DFT results

ZrSSe on HfS2 | HSE06 with r²SCAN's spin-orbit shift | calculated lower sheet's gap: 2.01 eV | calculated upper sheet's gap: 1.38 eV
vertical CaI₂/PbI₂ heterostructure of monolayers | HSE06 with r²SCAN's spin-orbit shift | calculated lower sheet's gap: 2.54 eV | calculated upper sheet's gap: 4.65 eV